DFT results

When BaTiO3 (Amm2) (-3% biaxial strain in the (010) plane) is calculated with DFT-PBE, the longest center-to-vertex distance in the Ba coordination polyhedron is 2.969 angstrom and the relative change in the (010) interplanar spacing is 1.384 %.

We ran DFT-r2SCAN on Ti3SrBa2O9 (Pm, monoclinic) ((001) biaxial strain, ε = +1.2%) and found that its longest center-to-vertex distance in the Ba coordination polyhedron is 2.901 angstrom and its relative change in the (001) interplanar spacing is -1.445 %.

When BaPbZr2O6 (Pmm2) is calculated with DFT-r2SCAN, the longest center-to-vertex distance in the Ba coordination polyhedron is 3.145 angstrom.

We ran DFT-r2SCAN on orthorhombic LaBCO ((001) biaxial strain, ε = -3%) and found that its longest center-to-vertex distance in the Ba coordination polyhedron is 2.979 angstrom and its relative change in the (001) interplanar spacing is 2.615 %.